Computed values

Formula & Space group & System & Functional & Calculated energy gap [eV] & expt. \\
\hline
ZrMo$_2$SiC$_4$ & P3m1, trigonal & (11$\bar{2}$0)-plane biaxial strain: +1%, cell clamped out of plane & HSE06 & 0.00 & - \\
NiAs-type AlAs & P63/mmc & - & HSEsol+SOC & 0.00 & AlAs (F-43m): band gap = 2.16 eV (approximate) \\